Q: What does LDA give for TiTeHI (R3m)?
A: The mean electron effective mass is 0.68 m_e.

Q: What does LDA give for Cd1 Mg3 S2 Te2 (Pm)?
A: The mean electron effective mass is 0.18 m_e.

Task: estimate the SCAN result for Ba1 Mg1 Se2 (P63/mmc).
Answer: mean electron effective mass 0.65 m_e

Q: What does r²SCAN give for BaMg2Bi2 (I4/mmm)?
A: The mean electron effective mass is 0.28 m_e.

Q: What does r²SCAN give for Mg2 O7 Ta2 (Fd-3m)?
A: The mean electron effective mass is 0.53 m_e.

Task: estimate the r²SCAN result for Cd3 Mg1 Se3 Te1 (P3m1).
Answer: mean electron effective mass 0.12 m_e

Task: estimate the HSE result for SrPbSSe (R3m).
Answer: mean electron effective mass 0.25 m_e

Q: What does r²SCAN give for F3 H5 Sr4 (P-43m)?
A: The mean electron effective mass is 1.07 m_e.

Q: What does LDA give for Bi1 Li2 Rb4 Sb1 (Amm2)?
A: The mean electron effective mass is 0.13 m_e.

Q: What does HSE06+D3(BJ) give for Bi3 S3 Sc1 Te3 (Pm) (remark: doubtful)?
A: The mean electron effective mass is 0.33 m_e.

Q: What does r²SCAN give for As1 Ga5 Sb4 (I-4m2)?
A: The mean electron effective mass is 0.02 m_e.

Q: What does r²SCAN give for Sn2PbSSeTe (I4mm) (remark: doubtful: the gap is so narrow that the bands may be inverted)?
A: The mean electron effective mass is 0.18 m_e.

Q: What does HSE give for Ag1 Al1 S4 Zn2 (I-42m)?
A: The mean electron effective mass is 0.22 m_e.

Q: What does mBEEF give for As1 Pd1 Sc1 (F-43m) (remark: doubtful)?
A: The mean electron effective mass is 0.51 m_e.

Q: What does r²SCAN give for ScNbO4 (I41/a)?
A: The mean electron effective mass is 1.84 m_e.

Q: What does r²SCAN give for CuAu-ordered CuGaS2 (P-4m2)?
A: The mean electron effective mass is 0.17 m_e.
Experiment gives CuGaS2 (I-42d) an electron mass of 0.13 m_e (phase-shift-difference).

Q: What does r²SCAN give for Al2 Ga1 In2 N5 (Cm)?
A: The mean electron effective mass is 0.19 m_e.

Q: What does r²SCAN give for As2 B5 P1 Sb2 (Imm2)?
A: The mean electron effective mass is 0.37 m_e.

Task: estimate the AM05 result for Cd5 S4 Se2 Zn1 (Cm).
Answer: mean electron effective mass 0.11 m_e

Q: What does MS1 give for Ca2 Pb1 S3 (P-3m1)?
A: The mean electron effective mass is 0.38 m_e.

Task: estimate the TASK result for As1 In1 S4 (I-4).
Answer: mean electron effective mass 1.01 m_e

Task: estimate the GGA-PBEsol result for Ba2 Cu1 Li1 Sb2 (P-6m2) (remark: doubtful: the gap is so narrow that the bands may be inverted).
Answer: mean electron effective mass 0.31 m_e

Task: estimate the r²SCAN result for Ba1 O6 Sr2 W1 (C2/m).
Answer: mean electron effective mass 0.88 m_e

Task: estimate the SCAN result for In4 N5 Sc1 (I-4m2).
Answer: mean electron effective mass 0.10 m_e